rutile TiO2 [P42/mnm, No. 136], Au_Ti defect, net spin 1 μB at charge -2 and 0 μB at charge -3, in a metastable form at charge -2
functional: DFT (r2SCAN)
remark: depends on the cell's size; a lower state was found; such values missed their lab check
Franck–Condon relaxation energy in charge state -2 after a vertical transition from charge state -3: 0.60 eV
Huang-Rhys parameter for charge state -2, from the relaxed geometry of charge state -3: 13
ħΩ (charge -2, -2/-3 configuration coordinate): 34 meV
Franck–Condon relaxation energy in charge state -3 after a vertical transition from charge state -2: 0.52 eV
Huang-Rhys parameter for charge state -3, from the relaxed geometry of charge state -2: 12
ħΩ (charge -3, -2/-3 configuration coordinate): 27 meV

bixbyite In2O3 [Ia-3, No. 206], nearest-neighbor Si_In–Zn_In pair, charge +1, spin 1/2, on the In site with 6 O at a mean 2.19 Å and the In site with 6 O at a mean 2.19 Å, about C1 symmetry, nucleus: In with 6 O at 2.14 to 2.41 Å, 2.19 Å from the atom with the most spin
functional: r2SCAN on HSE06 geometries
remark: a lower, rearranged state exists
quadrupolar coupling constant CQ of ¹¹⁵In: 197 MHz
net unpaired spin inside the atomic Voronoi polyhedron: -0.003 electrons

amorphous In-Zn oxide (In:Zn = 1:1), O atom (bonded to 4 Zn; 3.01 Å from the defect) at interstitial H (charge -1; as H on metal; nearest metals Zn at 1.7 Å, Zn at 1.8 Å, Zn at 2.8 Å, Zn at 3.1 Å and In at 3.5 Å)
functional: LAK on r2SCAN geometries
remark: such values missed their lab check; a learned potential made the glass; usually not the lowest form at this charge
¹⁷O quadrupole coupling C_Q (eQV_zz/h): 2.35 MHz

h-BN [P63/mmc], B on N's site next to B on N's site, at the measured lattice, charge +1, spin 1/2, about Cs symmetry, nucleus: N with 3 B at 1.40 to 1.42 Å, 2.51 Å from the atom with the most spin
functional: hybrid DFT (HSE06)
¹⁴N HFC principal value Aii (lowest in magnitude): -1.53 MHz
¹⁴N A-tensor eigenvalue of intermediate magnitude: -1.81 MHz
¹⁴N HFC tensor principal value of greatest magnitude: 11.6 MHz
core-polarization contribution to the ¹⁴N isotropic hyperfine coupling constant: -4.44 MHz

V_O near the a-HfO2/a-InGaZn4O7 interface, 5.4 Å into the amorphous HfO2 from interface 1, total charge +2, reaction: H in the O vacancy + H on a nearby anion → the vacancy + H2
functional: HISS + transition-state theory with a kT/h prefactor
remark: one path at one site in one model; the vacancy has moved by the end; not checked against measurements
log10(k_reverse [s⁻¹]) at 125 °C, incl. ZPE: 8.5
log10(k_reverse [s⁻¹]) at 400 °C, incl. ZPE: 10.5

adsorbate-free Ir(111), C atom (bonded to H and 2 C, and to Ir of the surface; C-C 1.44 to 1.48 Å, C-surface Ir 2.21 Å) of intact adsorbed (1,3-cyclohexadiene)(methylcyclopentadienyl)iridium, coverage 0.98 per nm²
functional: r2SCAN ΔSCF on r2SCAN+rVV10 geometries
remark: its lab check passed, but had no case like this; partly dissociated, with a bond stretched by over 18%
C 1s binding energy (referenced to the Fermi level, calibrated to one measured line): 284.11 eV

free-standing wurtzite (P6_3mc) GaN(0001) slab with 6 cation layers, 2×2 cell, with 1 × (Cl⁻ added on the positive face and H⁺ added on the negative face) per 35 Å² cell
functional: r2SCAN on r2SCAN+rVV10 geometries
remark: not checked against measurements; unsure, as the film's gap is nearly or fully closed in r2SCAN+rVV10; without spin, though a triplet is lower in r2SCAN+rVV10; it may have no barrier to the lower form; sensitive to the arrangement of H; only metastable
vacuum-level shift on going from the negatively to the positively polarised face: -0.91 eV

As-substituted ZnO (P63mc, Zn-site dopant fraction 2.78%, dopant concentration 1.2×10²¹ cm⁻³), periodic array of neutral dopants, at the undoped r2SCAN lattice, site symmetry m, no spin-orbit coupling
functional: TASK on r2SCAN geometries
remark: the same calculation in HSE06 missed its lab check; another form is close in energy, and other methods may prefer it
Burstein–Moss shift of the undoped host at the same electron concentration in the rigid-band approximation: 1.281 eV
m*e,opt of the undoped host in the RBA at matched carrier density: 0.460 m_0
rigid-band unscreened plasma energy of the pristine host at equal electron density: 1.88 eV